Computed values

r²SCAN gives YbP5 [P21, no. 4] a P–P nearest-neighbor distance of 2.17 Å and a shortest Yb–P distance of 2.88 Å. r²SCAN gives Fe3GaB [C2/m, no. 12] a B–B nearest-neighbor distance of 1.87 Å, a shortest Fe–B distance of 2.10 Å and a shortest Fe–Ga distance of 2.43 Å. r²SCAN predicts that Sr2Pd4GeSb3 [P-4m2, no. 115] has an imaginary part of the interband dielectric function at 0.5 eV of 63, an imaginary part of the interband dielectric function at 0.75 eV of 39, an imaginary part of the interband dielectric function at 1 eV of 26, an imaginary part of the interband dielectric function at 1.25 eV of 21, an imaginary part of the interband dielectric function at 1.5 eV of 14 and an imaginary part of the interband dielectric function at 2 eV of 7.8. r²SCAN shifted to the HSE06 gap gives RbKC2 [Pnma] a real part of the refractive index for E ∥ a at 589 nm of 1.61, a nb(589 nm) of 1.80 and a refractive index n in the crystallographic c direction at λ = 589 nm of 1.62. r²SCAN predicts that Ca3Ag2Au [Cmmm] has a heat of formation of -0.46 eV per atom. r²SCAN predicts that Rh4ZnGa3 [R-3m] has an elastic shear modulus of 94.7 GPa, a Young modulus of 247 GPa, a Poisson's ratio (μ) of 0.30, a crystal density of 10.6 g/cc, a bulk modulus of elasticity of 211 GPa and an A^U of 0.02. r²SCAN+rVV10 predicts that PbCdIn2Br6 [P4mm, no. 99] has a mn* parallel to the (001) plane of 0.29 m₀ and a me* along c of 2.4 m₀. r²SCAN+rVV10 gives ZrGeTe3Se [Cmc21, no. 36] an effective electron mass in the a direction of 0.29 m₀, an effective mass of electrons along the crystallographic b axis of 0.37 m₀ and a me* along c of 0.40 m₀. r²SCAN gives DyMg2Cu9 [P63/mmc, no. 194] an orbital-resolved DOS at EF for Dy 5d (eV⁻¹ per Dy atom) of 0.91 and an orbital-resolved DOS at EF for Cu 3d (eV⁻¹ per Cu atom) of 0.10. r²SCAN + SOC predicts that HfH2S [R3m] has a valence-band spin-splitting energy of 12 meV, a spin-splitting parameter α of the valence band of 0.38 eV Å, a conduction-band spin splitting of 85 meV and a conduction band spin splitting parameter αc of 0.25 eV Å. r²SCAN+rVV10 gives In2GaBi2 [Ibam, no. 72] a width of the hyperbolic frequency range of 0.00 eV and an average imaginary part of the interband relative permittivity (800–2500 nm) of 91. r²SCAN+rVV10 predicts that La3BiSe6 [Cmc21] has a VB1–VB2 splitting of 0.00 eV.